Simulation summary

Within DFT (PBE), the (010) surface plane of alpha-PbO2-type GeO2 (8.1 Å film) is found to have a mean nearest-neighbour distance of 1.843 Å, a film thickness t from the outermost nuclear positions of 7.146 Å and a shortest interatomic distance of 1.808 Å.
A (111)-oriented slab of CoSi2 (about 9 Å thick, with Ta for the outermost Si) was studied in DFT (PBEsol), where its mean nearest-neighbour distance equals 2.313 Å, its geometric thickness (center to center of the outermost atoms) equals 8.064 Å and its distance from a substituent to the closest unsubstituted atom of the slab equals 2.371 Å.
Within DFT (PBEsol), the (001) surface plane of rock-salt NTi (4.2 Å film) is found to have a mean nearest-neighbour distance of 2.031 Å, a film thickness t from the outermost nuclear positions of 2.155 Å and a shortest interatomic distance of 2.031 Å.
The (10-10) surface plane of MnNiTe2 (space group P-3m1, trigonal) (3.5 Å film) was studied in DFT (PBEsol), where its mean nearest-neighbour distance equals 2.622 Å, its film thickness t from the outermost nuclear positions equals 2.215 Å and its shortest interatomic distance equals 2.577 Å.
Within DFT (PBE), the (0001) surface of 4H-Cu (space group P63/mmc) (4.2 Å film) is found to have a mean nearest-neighbour distance of 2.563 Å, a film thickness t from the outermost nuclear positions of 2.087 Å and a shortest interatomic distance of 2.563 Å.
The (100) surface of beta-GaAlO3 (space group C2/m) (17.9 Å film) was studied in DFT (PBE), where its mean nearest-neighbour distance equals 1.821 Å, its film thickness t from the outermost nuclear positions equals 15.96 Å and its shortest interatomic distance equals 1.768 Å.
The (100) surface of HfTiMo2Si4 (space group C2/m) (18.8 Å film) was studied in r2SCAN meta-GGA, where its mean nearest-neighbour distance equals 2.496 Å, its film thickness t from the outermost nuclear positions equals 17.49 Å and its shortest interatomic distance equals 2.358 Å.
Within DFT (PBEsol), tetragonal HfO2 (remark: doubtful) is found to have a mean nearest-neighbour distance of 2.057 Å and a mean separation ⟨d⟩ between hafnium and its 4 closest neighbors of 2.057 Å.
A (110)-oriented slab of AuPt (about 12 Å thick ({100} on the underlying cubic axes), with Hg for the outermost Au) was studied in DFT (PBE), where its mean nearest-neighbour distance equals 2.822 Å, its geometric thickness (center to center of the outermost atoms) equals 10.74 Å and its distance from a substituent to the closest unsubstituted atom of the slab equals 2.929 Å.
A sheet of Mo2SSe3 (space group P2/m) (2 layers) was studied in r2SCAN+D3(BJ), where its mean nearest-neighbour distance equals 2.463 Å, its geometric thickness (center to center of the outermost atoms) equals 9.730 Å and its average interlayer spacing equals 6.402 Å.
A nanosheet of MoPdSe6Ti (space group Cm, monoclinic) (2 layers) was studied in PBE+D3(BJ), where its mean nearest-neighbour distance equals 2.512 Å, its geometric thickness (center to center of the outermost atoms) equals 9.912 Å and its average interlayer spacing equals 6.014 Å.
Within DFT (PBEsol), the (11-20) surface plane of CGePb2 (space group R3m, rhombohedral) (8.1 Å film) (remark: doubtful: the cells may differ in a second way, such as a distortion that only some of them made, so their differences needn't come from the stated change) is found to have a mean nearest-neighbour distance of 2.234 Å, a film thickness t from the outermost nuclear positions of 7.331 Å and a shortest interatomic distance of 1.891 Å.
A nanosheet of Ga2In4S3Se3 was studied in DFT (PBE), where its mean nearest-neighbour distance equals 2.520 Å, its geometric thickness (center to center of the outermost atoms) equals 5.310 Å, its unit-cell edge length a equals 3.896 Å, its b equals 20.25 Å, its mean separation ⟨d⟩ between selenium and its 3 closest neighbors equals 2.603 Å and its mean separation ⟨d⟩ between sulfur and its 3 closest neighbors equals 2.508 Å.
Within DFT (PBEsol), the (100) surface plane of AlGaInSb3 (space group Imm2, orthorhombic) (8.9 Å film) is found to have a mean nearest-neighbour distance of 2.684 Å, a film thickness t from the outermost nuclear positions of 7.320 Å and a shortest interatomic distance of 2.629 Å.
The (010) surface plane of HfPdSi (space group Pnma, orthorhombic) (7.8 Å film) was studied in DFT (PBE), where its mean nearest-neighbour distance equals 2.542 Å, its film thickness t from the outermost nuclear positions equals 6.089 Å and its shortest interatomic distance equals 2.420 Å.
Within DFT (PBEsol), the (11-20) surface of Ni2AuIn2 (space group P3m1) (8.6 Å film) is found to have a mean nearest-neighbour distance of 2.554 Å, a film thickness t from the outermost nuclear positions of 6.922 Å and a shortest interatomic distance of 2.506 Å.
Within PBE+D3(BJ), a nanosheet of SSeSn (space group Cm, monoclinic) (1 layer) is found to have a mean nearest-neighbour distance of 2.635 Å, a geometric thickness (center to center of the outermost atoms) of 3.264 Å, a unit-cell edge length a of 7.491 Å and a b of 12.97 Å.
Within r2SCAN meta-GGA, the (010) surface of MgCdZn2S4 (space group Cm) (5.9 Å film) is found to have a mean nearest-neighbour distance of 2.327 Å, a film thickness t from the outermost nuclear positions of 4.395 Å and a shortest interatomic distance of 2.243 Å.
The (100) surface plane of AgCl5Na4 (space group Immm, orthorhombic) (6.0 Å film) was studied in DFT (PBE), where its mean nearest-neighbour distance equals 2.765 Å, its film thickness t from the outermost nuclear positions equals 4.031 Å and its shortest interatomic distance equals 2.676 Å.
The (11-20) surface plane of ordered Ga0.5Al0.5As (space group P3m1, trigonal) (4.0 Å film) was studied in r2SCAN meta-GGA, where its mean nearest-neighbour distance equals 2.387 Å, its film thickness t from the outermost nuclear positions equals 2.426 Å and its shortest interatomic distance equals 2.382 Å.
The (11-20) surface of In2AlP2As (space group P3m1) (8.3 Å film) was studied in DFT (PBE), where its mean nearest-neighbour distance equals 2.475 Å, its film thickness t from the outermost nuclear positions equals 7.230 Å and its shortest interatomic distance equals 2.337 Å.
The (11-20) surface plane of AsGaInN (space group R3m, rhombohedral) (7.4 Å film) was studied in DFT (PBE), where its mean nearest-neighbour distance equals 2.175 Å, its film thickness t from the outermost nuclear positions equals 6.958 Å and its shortest interatomic distance equals 1.937 Å.
Within DFT (PBEsol), a nanosheet of BP is found to have a mean nearest-neighbour distance of 1.848 Å, a geometric thickness (center to center of the outermost atoms) of 0.000 Å and a mean separation ⟨d⟩ between phosphorus and its 3 closest neighbors of 1.848 Å.
Within DFT (PBE), the (101) surface plane of cassiterite (O2Sn) (10.8 Å film) is found to have a mean nearest-neighbour distance of 2.050 Å, a film thickness t from the outermost nuclear positions of 9.790 Å and a shortest interatomic distance of 1.996 Å.